First-principles data

GGA-PBEsol predicts that interstitial F diffusion in MnP-type NiSi (path: the lowest for long-range travel along one line) (remark: a rival form or path lies close; not checked against measurements) has a migration barrier at a hydrostatic volume change of -1.5% of 0.415 eV, a migration barrier at a hydrostatic volume change of +1.5% of 0.501 eV, a migration barrier at -2% biaxial strain in the (001) plane of 0.422 eV, a migration barrier at +2% biaxial strain in the (001) plane of 0.504 eV, a migration barrier at -1% strain under uniaxial stress along [100] of 0.437 eV and a migration barrier at +1% strain under uniaxial stress along [100] of 0.482 eV.
r²SCAN predicts that vacancy-mediated N diffusion on the C sublattice in 3C-SiC (path: the lowest for long-range travel, charge +2) (remark: a rival form or path lies close; the pair may not be bound; not checked against measurements) has a migration barrier at a hydrostatic volume change of -1.5% of 4.553 eV, a migration barrier at a hydrostatic volume change of +1.5% of 4.462 eV, a migration barrier at -2% biaxial strain in the (001) plane in the most favourable orientation of 4.112 eV, a migration barrier at +2% biaxial strain in the (001) plane in the most favourable orientation of 4.118 eV, a migration barrier at -1% strain under uniaxial stress along [110] in the most favourable orientation of 4.384 eV and a migration barrier at +1% strain under uniaxial stress along [110] in the most favourable orientation of 4.373 eV.
GGA-PBEsol predicts that interstitial C diffusion in hexagonal close-packed Ru (path: the lowest for long-range travel along one line) (remark: a rival form or path lies close; this method missed its lab check) has a migration barrier at a hydrostatic volume change of -1.5% of 1.666 eV, a migration barrier at a hydrostatic volume change of +1.5% of 1.531 eV, a migration barrier at -2% biaxial strain in the (001) plane of 2.219 eV, a migration barrier at +2% biaxial strain in the (001) plane of 1.101 eV, a migration barrier at -1% strain under uniaxial stress along [100] of 1.691 eV and a migration barrier at +1% strain under uniaxial stress along [100] of 1.489 eV.
r²SCAN predicts that interstitial Cl diffusion in alpha-Al$_2$O$_3$ (R-3c) (path: the lowest for long-range travel, charge +1) (remark: a rival form or path lies close; not checked against measurements) has a migration barrier at a hydrostatic volume change of -1.5% of 1.587 eV, a migration barrier at a hydrostatic volume change of +1.5% of 1.641 eV, a migration barrier at -2% biaxial strain in the (001) plane of 1.196 eV, a migration barrier at -1% strain under uniaxial stress along [100] in the most favourable orientation of 1.495 eV and a migration barrier at +1% strain under uniaxial stress along [100] in the most favourable orientation of 1.660 eV.
r²SCAN predicts that Cl migration by the vacancy mechanism in CaF2 (Fm-3m) (path: the lowest for long-range travel, on F's site, paired with a vacancy of F, charge +1) (remark: not checked against measurements) has a migration barrier at a hydrostatic volume change of -1.5% of 0.538 eV, a migration barrier at a hydrostatic volume change of +1.5% of 0.473 eV, a migration barrier at -2% biaxial strain in the (001) plane in the most favourable orientation of 0.543 eV, a migration barrier at +2% biaxial strain in the (001) plane in the most favourable orientation of 0.483 eV, a migration barrier at -1% strain under uniaxial stress along [110] in the most favourable orientation of 0.516 eV and a migration barrier at +1% strain under uniaxial stress along [110] in the most favourable orientation of 0.512 eV.
r²SCAN gives interstitial Cu diffusion in monoclinic Ga$_2$O$_3$ (path: the lowest for long-range travel along one line, charge +2) (remark: a rival form or path lies close; the supercell may bias an open shell's anisotropy; not checked against measurements) a migration barrier at a hydrostatic volume change of -1.5% of 0.186 eV, a migration barrier at a hydrostatic volume change of +1.5% of 0.221 eV, a migration barrier at +2% biaxial strain in the (001) plane of 0.089 eV, a migration barrier at -1% strain under uniaxial stress along [100] of 0.230 eV and a migration barrier at +1% strain under uniaxial stress along [100] of 0.173 eV.
r²SCAN predicts that interstitial Au diffusion in monoclinic ZrO$_2$ (path: the lowest for long-range travel within one plane, charge +3) (remark: a rival form or path lies close; not checked against measurements) has a migration barrier at a hydrostatic volume change of -1.5% of 4.119 eV, a migration barrier at a hydrostatic volume change of +1.5% of 3.408 eV, a migration barrier at -2% biaxial strain in the (001) plane of 3.297 eV, a migration barrier at +2% biaxial strain in the (001) plane of 3.939 eV, a migration barrier at -1% strain under uniaxial stress along [100] of 3.820 eV and a migration barrier at +1% strain under uniaxial stress along [100] of 3.709 eV.
GGA-PBEsol gives vacancy-mediated B diffusion on the Si sublattice in CaF2-type CoSi$_2$ (path: the lowest for long-range travel) (remark: a rival form or path lies close; not checked against measurements) a migration barrier at a hydrostatic volume change of -1.5% of 1.304 eV, a migration barrier at a hydrostatic volume change of +1.5% of 1.228 eV, a migration barrier at -2% biaxial strain in the (001) plane in the most favourable orientation of 1.216 eV, a migration barrier at +2% biaxial strain in the (001) plane in the most favourable orientation of 1.164 eV, a migration barrier at -1% strain under uniaxial stress along [100] in the most favourable orientation of 1.259 eV and a migration barrier at +1% strain under uniaxial stress along [100] in the most favourable orientation of 1.248 eV.
r²SCAN gives S migration by the vacancy mechanism in α-quartz SiO2 (P3221) (path: the lowest for long-range travel along one line, on O's site, paired with a vacancy of O, charge 0) (remark: a rival form or path lies close; not checked against measurements) a migration barrier at a hydrostatic volume change of -1.5% of 4.812 eV, a migration barrier at a hydrostatic volume change of +1.5% of 4.815 eV, a migration barrier at -2% biaxial strain in the (001) plane of 4.731 eV, a migration barrier at +2% biaxial strain in the (001) plane of 4.865 eV, a migration barrier at -1% strain under uniaxial stress along [100] in the most favourable orientation of 4.744 eV and a migration barrier at +1% strain under uniaxial stress along [100] in the most favourable orientation of 4.808 eV.
r²SCAN predicts that Ge migration by the vacancy mechanism in zinc-blende GaAs (F-43m) (path: the lowest for long-range travel, on Ga's site, paired with a vacancy of Ga, charge -2) (remark: a rival form or path lies close; this method missed its lab check) has a migration barrier at a hydrostatic volume change of -1.5% of 2.228 eV, a migration barrier at a hydrostatic volume change of +1.5% of 2.210 eV, a migration barrier at -2% biaxial strain in the (001) plane in the most favourable orientation of 2.032 eV, a migration barrier at +2% biaxial strain in the (001) plane in the most favourable orientation of 2.075 eV, a migration barrier at -1% strain under uniaxial stress along [110] in the most favourable orientation of 2.163 eV and a migration barrier at +1% strain under uniaxial stress along [110] in the most favourable orientation of 2.182 eV.
r²SCAN gives interstitial In diffusion in B1 MgO (path: the lowest for long-range travel, charge +1) (remark: a rival form or path lies close; not checked against measurements) a migration barrier at a hydrostatic volume change of -1.5% of 1.254 eV, a migration barrier at a hydrostatic volume change of +1.5% of 1.156 eV, a migration barrier at -2% biaxial strain in the (001) plane in the most favourable orientation of 1.015 eV, a migration barrier at +2% biaxial strain in the (001) plane in the most favourable orientation of 0.724 eV, a migration barrier at -1% strain under uniaxial stress along [110] in the most favourable orientation of 1.203 eV and a migration barrier at +1% strain under uniaxial stress along [110] in the most favourable orientation of 1.065 eV.
r²SCAN predicts that vacancy-mediated F diffusion on the O sublattice in hexagonal La$_2$O$_3$ (P-3m1) (path: the lowest for long-range travel within one plane, charge +3) (remark: the pair may not be bound; a rival form or path lies close; not checked against measurements) has a migration barrier at a hydrostatic volume change of -1.5% of 0.721 eV, a migration barrier at a hydrostatic volume change of +1.5% of 0.627 eV, a migration barrier at -2% biaxial strain in the (001) plane of 0.779 eV, a migration barrier at +2% biaxial strain in the (001) plane of 0.570 eV, a migration barrier at -1% strain under uniaxial stress along [100] in the most favourable orientation of 0.675 eV and a migration barrier at +1% strain under uniaxial stress along [100] in the most favourable orientation of 0.651 eV.
GGA-PBEsol predicts that vacancy-mediated W diffusion on the Ti sublattice in α-Ti (path: the lowest for long-range travel within one plane) (remark: a rival form or path lies close; this method missed its lab check) has a migration barrier at a hydrostatic volume change of -1.5% of 0.486 eV, a migration barrier at a hydrostatic volume change of +1.5% of 0.529 eV, a migration barrier at -2% biaxial strain in the (001) plane of 0.536 eV, a migration barrier at +2% biaxial strain in the (001) plane of 0.474 eV, a migration barrier at -1% strain under uniaxial stress along [100] in the most favourable orientation of 0.474 eV and a migration barrier at +1% strain under uniaxial stress along [100] in the most favourable orientation of 0.499 eV.
r²SCAN predicts that vacancy-mediated As diffusion on the N sublattice in wurtzite GaN (P6$_3$mc) (path: the lowest for long-range travel, charge +1) (remark: a rival form or path lies close; not checked against measurements) has a migration barrier at a hydrostatic volume change of -1.5% of 4.479 eV, a migration barrier at a hydrostatic volume change of +1.5% of 4.323 eV, a migration barrier at -2% biaxial strain in the (001) plane of 4.518 eV, a migration barrier at +2% biaxial strain in the (001) plane of 4.181 eV, a migration barrier at -1% strain under uniaxial stress along [100] in the most favourable orientation of 4.367 eV and a migration barrier at +1% strain under uniaxial stress along [100] in the most favourable orientation of 4.347 eV.
GGA-PBEsol gives interstitial B diffusion in Au (Fm-3m) (path: the lowest for long-range travel) (remark: this method missed its lab check) a migration barrier at a hydrostatic volume change of -1.5% of 0.807 eV, a migration barrier at a hydrostatic volume change of +1.5% of 0.708 eV, a migration barrier at -2% biaxial strain in the (111) plane in the most favourable orientation of 0.674 eV, a migration barrier at -1% strain under uniaxial stress along [100] in the most favourable orientation of 0.753 eV and a migration barrier at +1% strain under uniaxial stress along [100] in the most favourable orientation of 0.748 eV.
r²SCAN predicts that interstitial B diffusion in cubic diamond (C) (path: the lowest for long-range travel, charge -1) (remark: a rival form or path lies close; this method missed its lab check) has a migration barrier at a hydrostatic volume change of -1.5% of 4.008 eV, a migration barrier at a hydrostatic volume change of +1.5% of 4.061 eV, a migration barrier at +2% biaxial strain in the (001) plane in the most favourable orientation of 3.884 eV, a migration barrier at -1% strain under uniaxial stress along [110] in the most favourable orientation of 4.017 eV and a migration barrier at +1% strain under uniaxial stress along [110] in the most favourable orientation of 3.987 eV.